Computed values

The neutral Ta vacancy (V_Ta) (next to 12 Co, 3 Ta and 1 W) in Co₈Ta₃W [P3m1, No. 156] (36 atoms per supercell, pure elements as reference) was studied in rev-vdW-DF2 (remark: doubtful: it includes the strain energy of another functional's geometry), where its formation energy equals 2.9 eV. The neutral Ga vacancy (V_Ga) (next to 1 In, 2 Se and 1 Te) in a sheet of GaIn₂Se₂Te (36 atoms per supercell, pure elements as reference) was studied in hybrid DFT (HSE06) (remark: doubtful: it includes the strain energy of another functional's geometry), where its formation energy equals 2.3 eV. Within DFT (LDA), Al₂Hf₃ (100) [P4₂/mnm, No. 136] (film 15.0 angstroms in thickness) is found to have a work function φ of 4.0 eV. Within DFT-PBEsol, B replacing Ga (B_Ga) (next to 3 N) in AlAsGaN [Cm, No. 8] (1 of 9 replaced) is found to have an energy of substitution of 0.4 eV. Within DFT (r2SCAN), AlCoCuIr (110) [F4̄3m, No. 216] (film 8.2 angstroms in thickness) is found to have a mean distance to the closest neighbouring atom of 2.489 Å, a vertical distance between the film's topmost and bottommost nuclei of 6.654 Å and a smallest interatomic separation of 2.460 Å. Ni₃Rh (111) [Pm3̄m, No. 221] (film 6.2 angstroms in thickness) was studied in hybrid DFT (HSE06), where its calculated energy gap equals 0.0 eV. The neutral Pd vacancy (V_Pd) (site 1 of 4) in Ca₂MnPd₉ [P4/mmm, No. 123] (cell size N_atoms = 24) was studied in SOGGA11, where its density of states within about 0.4 eV of the Fermi energy equals 0.821 states/eV per atom, its spin polarization around the Fermi energy equals 4.16 %, its net μ_spin per cell equals 8.926 μB and its largest local spin magnetic moment μ_spin equals 3.836 μB. Ge₂NiSr [R3̄m, No. 166] was studied in hybrid DFT (HSE06) (remark: doubtful: it includes the strain energy of another functional's geometry), where its ΔEf equals -0.5 eV per atom.